crystal, symmetry, functional, remark, top zone-centre optical mode [cm^-1]
In4PAsSb2, Pmm2, PET-OMat-S (machine-learned potential), without LO-TO splitting, 265